Computed values

With r²SCAN molecular dynamics, we obtain for the recoil ejection of F from the surface of initially bare Mo(100), then modified (added F: 10.1 per nm²) (kick along the outward normal to the F atom, which has 2 F-Mo bonds to the surface and is outermost, 0.79 nm² cell at 0 K, one trajectory after a recoil of 5.968 eV) a normal translational energy En of F at time 7.12 fs of 4.96 eV, a normal translational energy En of F at time 15.32 fs of 3.41 eV, a normal translational energy En of F at time 23.57 fs of 2.34 eV, a normal translational energy En of F at time 35.72 fs of 1.56 eV, a normal translational energy En of F at time 50.2 fs of 1.17 eV and a normal translational energy En of F at time 63.61 fs of 1.03 eV.
Calculations on the recoil ejection of F from the surface of Si(110):H (1 H per top Si) + 4.8 HF/nm² (1.25 nm² slab at 0 K, outermost F with 1 bond to substrate Si, launched at 8.576 eV along the outward normal, single run) with r²SCAN molecular dynamics yield a normal translational energy En of F at time 6 fs of 6.77 eV, a normal translational energy En of F at time 13.03 fs of 4.60 eV, a normal translational energy En of F at time 20.03 fs of 3.25 eV, a normal translational energy En of F at time 30.53 fs of 2.22 eV, a normal translational energy En of F at time 41.03 fs of 1.74 eV and a normal translational energy En of F at time 54.53 fs of 1.43 eV.